Computed values

Within r2SCAN, Mg_Al in aluminum (I4/mmm, #139) (1 in 36) is found to have a substitution energy of 0.15 eV.

Within TASK, a (010)-oriented surface of potassium chloride (KCl₂) (C2/m, #12) (10.8 Å film) is found to have an electron affinity (EA) of 3.31 eV.

Within optB86b-vdW, the (11-20) surface of Ru3Ni (P-6m2) (6.7 Å film) (remark: doubtful: it includes the strain energy of another functional's geometry) is found to have a surface energy of 3.44 J/m2.

Within SG4, a (100)-oriented surface of tantalum molybdenum vanadium carbide (Ta₄MoVC₆) (C2/m, #12) (9.3 Å film) (remark: doubtful) is found to have a DOS near E_F (about ±0.2 eV) of 0.355 states/eV per atom.

ScBi₇O₄S₈ (I4mm, #107) was studied in r2SCAN+D3(BJ), where its direction-averaged hole mass m_h (harmonic mean) equals 0.191 mₑ and its mixing enthalpy with respect to P4/nmm Bi₂OS₂ and P4/nmm Sc₂OS₂ equals -3.925 meV per atom.

Sn_Al (site 4 of 6) in Al₃As₂Sb (P1, #1) (1 in 12) was studied in HSE06 (remark: doubtful: it includes the strain energy of another functional's geometry), where its substitution energy equals 1.77 eV.

Within r2SCAN, O_N in ordered Sc₁.₅Al₀.₅N (P6₃/mmc, #194) (1 in 16) is found to have a DOS near E_F (about ±0.4 eV) of 0.324 states/eV per atom.

CsKMoOF₅ (Imm2, #44) was studied in LDA, where its maximum local spin moment equals 0.817 μ_B.

Within r2SCAN+SOC, Zr substituting for Y in YSc7 (Fm-3m) (1 in 4) is found to have a substitution energy of -0.27 eV.

The (110) surface of ZrTaC (C2/m) (6.1 Å film) was studied in r2SCAN, where its vacuum work function equals 2.92 eV.

Within r2SCAN, a neutral Cu vacancy (site 3 of 4) in RhPd2Cu9 (P4/mmm) (48-atom cell) is found to have a DOS near E_F (about ±0.4 eV) of 0.555 states/eV per atom.

Ta_Ti (site 2 of 2) in Ti₄GaC₂As (P6̄m2, #187) (1 in 16) was studied in HSE06, where its substitution energy equals 0.16 eV.

A sheet of Hf3Pt2Se10 (C2/m) (1 layer) was studied in HSE06+D3, where its calculated minimum vertical band gap equals 1.430 eV.

magnesium copper arsenide (MgCuAs) (P3m1, #156) was studied in r2SCAN, where its DOS near E_F (about ±0.2 eV) equals 0.112 states/eV per atom.

the Ir-Co-Ni-Al compound IrCoNi₄Al₆ (I4mm, #107) was studied in HISS, where its DOS near E_F (about ±0.4 eV) equals 0.290 states/eV per atom.

Within PBEsol, La_Nb in Nb₂AlC MAX phase (1 in 16) is found to have a DOS near E_F (about ±0.4 eV) of 0.392 states/eV per atom.

Within PET-OMat-S (machine-learned potential), hafnium zirconium titanium germanide (HfZrTi₂Ge₂) (Fmm2, #42) is found to have a volume per atom of 17.9 Å³ per atom.

The (10-10) surface of ScAu5 (P-62m) (17.3 Å film) was studied in PBEsol, where its surface energy equals 1.22 J/m2.

the Ti-Ta-Al compound Ti₄TaAl₅ (P4/mmm, #123) was studied in r2SCAN+SOC, where its calculated band gap equals 0.00 eV.

The (110) surface of HgGeSe (Pmn21) (13.3 Å film) was studied in HSE12, where its calculated minimum vertical band gap equals 1.206 eV.

Within HSE06, a (100)-oriented surface of potassium tin telluride (K₂Sn₃Te₅) (C2/m, #12) (6.8 Å film) is found to have an ionization energy of 3.84 eV.

Within MS1, Sn_Fe in L21 FeCo₂Ga (1 in 8) is found to have a DOS near E_F (about ±0.4 eV) of 0.450 states/eV per atom, an electron spin polarization in an energy window around E_F of 1.65 %, a total magnetic moment per cell of 36.06 μ_B and a maximum local spin moment of 2.842 μ_B.

Within r2SCAN, the (110) surface of SrMg2Au (Cmcm) (4.1 Å film) (remark: doubtful) is found to have a vacuum work function of 3.10 eV.

In experiments on undoped Cu2CdSnSe4 (I-42m), the band gap is 0.9 eV. Within HISS, Co_Cu in stannite copper cadmium tin selenide (I4̄2m, #121) (1 in 8) (remark: doubtful: the moment doesn't fit the electron count, so bands are partly filled on this k-mesh) is found to have a calculated largest E_g near the Fermi energy of 1.063 eV, a calculated E_gap (HOMO-LUMO) of 0.000 eV, a total magnetic moment per cell of 2.75 μ_B and a maximum local spin moment of 2.628 μ_B.

Within PBEsol, a (001)-oriented surface of MnP-type nickel monosilicide (Pnma, #62) (8.3 Å film) is found to have a DOS near E_F (about ±0.2 eV) of 0.455 states/eV per atom.

Va_V× (5-fold site) in tantalum niobium vanadium oxide (TaNbV₂O₁₀) (P1, #1) (28-atom cell) was studied in DD-RSH-CAM (remark: doubtful), where its calculated largest E_g near the Fermi energy equals 4.256 eV, its calculated E_gap (HOMO-LUMO) equals 4.256 eV, its total magnetic moment per cell equals 1 μ_B and its maximum local spin moment equals 0.886 μ_B.

Within r2SCAN, Ca_Cu in copper zinc iodide (Cu₂ZnI₄) (I4̄2m, #121) (1 in 10) (remark: doubtful) is found to have a substitution energy of -1.35 eV.

ytterbium cadmium sulfide (Yb₂CdS₄) (I4₁/amd, #141) was studied in r2SCAN (remark: doubtful: the average over energy may be far from the value at the Fermi level itself, and can even change the other way), where its DOS near E_F (about ±0.4 eV) equals 3.038 states/eV per atom.

A neutral Ge interstitial in Fr2GeP2 (Ibam) (30-atom cell, from the pure elements) was studied in BLYP (remark: doubtful: it includes the strain energy of another functional's geometry), where its defect formation enthalpy ΔH_f equals 1.96 eV.

Within HSE06, a (010)-oriented surface of Hg₂Zn₃Se₄Te (R3m, #160) (8.4 Å film) is found to have a calculated band gap of 1.81 eV.

Within HSE06, Rh substituting for Ir in D019 WIr3 (P63/mmc) (1 in 18) is found to have a DOS near E_F (about ±0.4 eV) of 0.440 states/eV per atom.

A (110)-oriented surface of Ta-Pt compound Ta₃Pt₄ (I4/mmm, #139) (7.1 Å film) was studied in r2SCAN, where its surface energy equals 2.00 J/m2.